DFT results

crystal, system, functional, remark, C_Q(⁶⁷Zn) [MHz], EFG tensor asymmetry
low-density a-InGaZnO4 (ρ = 5.24 g/cm³), "Zn atom (bonded to 4 O at 1.90 to 2.22 Å), defect-free, quenched sample 7", DFT (r2SCAN), such values missed their lab check; a learned potential made the glass, 30.2, 0.41